Calculated properties

| formula | space group | system | functional | remark | result |
|---|---|---|---|---|---|
| 4H-silicon carbide | - | vanadium dopant on a silicon site neighboring an arsenic dopant on a silicon site, 4H polytype, charge +1, spin 1/2, on the hexagonal site of Si and the quasi-cubic site of Si, about Cs symmetry | PBEsol on HSE06 geometries | - | net unpaired spin on all arsenic atoms combined 0.02 electrons; net unpaired spin on all carbon atoms combined 0.01 electrons; net unpaired spin on all silicon atoms combined 0.08 electrons; net unpaired spin on all vanadium atoms combined 0.89 electrons |
| zinc-blende GaAs | F-43m | Si on Ga's site next to interstitial H, charge +1, spin 1/2, about C3v symmetry | PBEsol on HSE06 geometries | this charge is never the stable one | net unpaired spin on all arsenic atoms combined 0.61 electrons; net unpaired spin on all gallium atoms combined 0.14 electrons; net unpaired spin on all hydrogen atoms combined 0.13 electrons; net unpaired spin on all silicon atoms combined 0.12 electrons |